Simulation summary

LaSF (lanthanum fluorosulfide) (P6_3/mmc, hexagonal) by r2SCAN+D4 → average high-frequency dielectric constant 5.210, direction-averaged n(0) 2.283, Δn (n_e − n_o) 0.050 [experiment: LaSF (tetragonal, PbFCl type, P4/nmm): refractive index 2.06 (least principal value, immersion)]
TiMg4SiO8 (F-43m, cubic) by DFT-PBEsol → average high-frequency dielectric constant 3.443, mean phonon thermal conductivity κ_ph at a temperature of 300 K 17.47 W m-1 K-1, average lattice thermal conductivity of the isotopically pure crystal at 300 K 17.74 W m-1 K-1, direction-averaged n(0) 1.856, Δn (n_e − n_o) 0.000
AgKO2 (Cmcm, orthorhombic) by DFT-PBEsol → average high-frequency dielectric constant 4.006, direction-averaged n(0) 2.002
NaKH4N2 (Pm, monoclinic) by PBEsol+D3(BJ) → average high-frequency dielectric constant 2.766, direction-averaged n(0) 1.663
La3O4At (P4/mmm) by AM05 → average high-frequency dielectric constant 5.007, direction-averaged n(0) 2.237, Δn (n_e − n_o) -0.194
AlInCuLiTe2S2 (P1, triclinic) by DFT-PBEsol (remark: doubtful) → average high-frequency dielectric constant 8.083, direction-averaged n(0) 2.843
Li2YSbTe4 (P2/m) by DFT-r2SCAN → average high-frequency dielectric constant 11.04, direction-averaged n(0) 3.323
half-Heusler PtHfGe (F-43m, cubic) by DFT-PBEsol (remark: doubtful) → average high-frequency dielectric constant 17.00, direction-averaged n(0) 4.122
LiNbO3-type zinc metastannate, uniaxial [1-100] strain of +3% by DFT-PBEsol (remark: doubtful) → average high-frequency dielectric constant 5.053, direction-averaged n(0) 2.248
Au4Mg2SeS7 (P1, triclinic) by DFT-PBEsol (remark: doubtful) → average high-frequency dielectric constant 13.57, direction-averaged n(0) 3.684
AlPt2Hf2Sb (I-42d, tetragonal) by DFT-PBEsol (remark: doubtful) → average high-frequency dielectric constant 16.62, mean phonon thermal conductivity κ_ph at a temperature of 300 K 14.33 W m-1 K-1, basal-plane (⊥ c) lattice thermal conductivity at T = 300 K 14.64 W m-1 K-1, c-axis phonon thermal conductivity κ_ph at T = 300 K 13.71 W m-1 K-1, average lattice thermal conductivity of the isotopically pure crystal at 300 K 14.45 W m-1 K-1, direction-averaged n(0) 4.077
HgK2Cl4 (C2/m, monoclinic) by SOGGA → average high-frequency dielectric constant 3.107, direction-averaged n(0) 1.763